Calculated properties

According to ωB97X-D3(BJ), gaseous Sb(OEt)2⁺ (singlet, cation of: diethoxoantimony) has a Hirshfeld charge of the antimony atom of 0.92 e, a least positive Hirshfeld charge on one ethoxo ligand of 0.03 e and a most positive Hirshfeld charge on one ethoxo ligand of 0.06 e.
At the ωB97X-D3(BJ) level, gaseous SbH(NHMe)2⁻ (doublet, anion of: hydridobis(methylamido)antimony) (remark: the ion is at best metastable) shows a Hirshfeld charge of the antimony atom of -0.06 e, a Hirshfeld partial charge on the terminal hydrogen bound to the central antimony of -0.09 e, a Hirshfeld charge on each methylamido ligand of -0.42 e, a Hirshfeld spin population on the Sb atom of 0.62, a Hirshfeld ρ_s of the terminal H at the central Sb of 0.01 and a Hirshfeld spin population on each methylamido ligand of 0.18.
At the ωB97X-D3(BJ) level, gaseous SbHBr2 (name: dibromohydridoantimony) shows a Hirshfeld charge of the antimony atom of 0.36 e, a Hirshfeld charge of the hydrogen atom of -0.04 e and a Hirshfeld atomic charge of each Br of -0.16 e.
At the ωB97X-D3(BJ) level, gaseous SbH2F (name: fluorodihydridoantimony) shows a Hirshfeld charge of the antimony atom of 0.39 e, a Hirshfeld atomic charge of each H of -0.06 e and a Hirshfeld charge of the fluorine atom of -0.28 e.
At the ωB97X-D3(BJ) level, gaseous Sb(vinyl)3 (name: trivinylantimony) shows a Hirshfeld charge of the antimony atom of 0.30 e and a Hirshfeld charge on each vinyl ligand of -0.10 e.
According to ωB97X-D3(BJ), gaseous SbO2F (name: fluorodioxoantimony) has a Hirshfeld charge of the antimony atom of 0.95 e, a Hirshfeld atomic charge of each O of -0.37 e and a Hirshfeld charge of the fluorine atom of -0.21 e.
At the ωB97X-D3(BJ) level, gaseous SbBr3⁻ (doublet, anion of: antimony tribromide) shows a Hirshfeld charge of the antimony atom of 0.18 e, a minimum Hirshfeld atomic charge q(Br) of -0.47 e, a maximum Br partial atomic charge (Hirshfeld) of -0.25 e, a Hirshfeld spin population on the Sb atom of 0.81, a minimum stockholder (Hirshfeld) spin population at an individual Br atom of 0.06 and a most positive spin population of an individual bromine atom from Hirshfeld analysis of 0.07.
According to ωB97X-D3(BJ), gaseous SbClBr (name: bromochloroantimony) has a Hirshfeld charge of the antimony atom of 0.33 e, a Hirshfeld charge of the chlorine atom of -0.18 e, a Hirshfeld charge of the bromine atom of -0.15 e, a Hirshfeld spin population on the Sb atom of 0.83, a Hirshfeld spin population on the Cl atom of 0.08 and a Hirshfeld spin population on the Br atom of 0.09.
According to ωB97X-D3(BJ), gaseous SbF5⁺ (doublet, cation of: antimony pentafluoride) has a Hirshfeld charge of the antimony atom of 1.19 e, a minimum Hirshfeld atomic charge q(F) of -0.09 e, a maximum F partial atomic charge (Hirshfeld) of 0.16 e, a Hirshfeld spin population on the Sb atom of 0.01, a minimum stockholder (Hirshfeld) spin population at an individual F atom of 0.00 and a most positive spin population of an individual fluorine atom from Hirshfeld analysis of 0.99.
At the ωB97X-D3(BJ) level, gaseous SbEt3⁺ (doublet, cation of: triethylantimony) shows a Hirshfeld charge of the antimony atom of 0.62 e, a Hirshfeld charge of each ethyl fragment of 0.13 e, a Hirshfeld spin population on the Sb atom of 0.69 and a Hirshfeld spin population on each ethyl ligand of 0.11.
At the ωB97X-D3(BJ) level, gaseous SbHBr2⁺ (doublet, rearranged, cation of: dibromohydridoantimony) shows a Hirshfeld charge of the antimony atom of 0.56 e, a Hirshfeld charge of the hydrogen atom of 0.17 e, a minimum Hirshfeld atomic charge q(Br) of 0.03 e, a maximum Br partial atomic charge (Hirshfeld) of 0.24 e, a Hirshfeld spin population on the Sb atom of 0.84 and a Hirshfeld spin population on the H atom of 0.01.
At the ωB97X-D3(BJ) level, gaseous SbClBr2 (name: dibromochloroantimony) shows a Hirshfeld charge of the antimony atom of 0.44 e, a Hirshfeld charge of the chlorine atom of -0.17 e and a Hirshfeld atomic charge of each Br of -0.14 e.